When IrLaAs (P63/mmc) is calculated with r²SCAN, the N(EF) is 0.98 per eV per atom. When Os2DySi2 (I4/mmm) is calculated with r²SCAN, the N(EF) is 0.51 per eV per atom.